First-principles data

Compound  System  Theory  Remark  Core-level Si 2p binding-energy shift (relative to the perfect crystal) [eV]  Final-state (screening) part of the Si 2p shift (relative to the perfect crystal) [eV]
diamond cubic Si  complex formed by a B substitutional and a Se substitutional, charge +1, atom: Si with 3 Si at 2.35 to 2.36 Å and 1 Se at 2.50 Å, 2.5 Å from the defect  r2SCAN ΔSCF  such values missed their lab check; one k-point can split like atoms by about 0.3 eV; the frozen core may make Si's shifts 10 to 20% too large; less sure, as charge may have moved towards the hole  1.14  -0.06